orthorhombic Br2 Fe2 S1 (No. 63) | r2SCAN+rVV10 | E_form -0.6 eV per atom
monoclinic yttrium nickelate (No. 14) | r2SCAN+U | E_form -2.5 eV per atom
trigonal Mg3 O5 Te1 (No. 164) | r2SCAN+rVV10 | E_form -2.0 eV per atom
orthorhombic Bi1 Ga1 Mn2 Te4 Zn2 (No. 44) | r2SCAN+rVV10 | E_form -0.4 eV per atom
triclinic Sb2 Si1 Te5 (No. 2) | r2SCAN+rVV10 | E_form -0.1 eV per atom
ilmenite-type MgGeO3 (R-3) | DFT-r2SCAN | E_form -2.3 eV per atom; vs experimental value: MgGeO3 (phase not stated): formation enthalpy -1208.3 kJ/mol (298 K)
bixbyite titanium sesquioxide (No. 206) | r2SCAN+U | E_form -3.1 eV per atom; vs experimental value: Ti2O3 (R-3c): formation enthalpy -1536 kJ/mol (298 K)
tetragonal Au1 F6 Y1 (No. 123) | DFT-r2SCAN | E_form -2.7 eV per atom
orthorhombic Mo2 P2 Sb3 (No. 38) | r2SCAN+rVV10 | E_form -0.3 eV per atom
monoclinic N4 Si1 Zr2 (No. 11) | DFT-r2SCAN | E_form -1.5 eV per atom
CaGeP (P4/nmm) | DFT-r2SCAN | E_form -0.8 eV per atom
tetragonal Bi3 Gd1 O6 (No. 111) | r2SCAN+rVV10 | E_form -2.0 eV per atom